crystal, space group, theory, remark, energy of mixing from RbGeCl3 and CsGeCl3 in the P21/m structure [meV/atom]
Cl6 Cs1 Ge2 Rb1, Pm, DFT-PBE, doubtful: it includes the strain energy of another functional's geometry, 1.787